Computed values

r2SCAN predicts that Cs₈Zn₈Mo₁₂O₄₇(O₂) [P1] has a compression modulus of 46 GPa.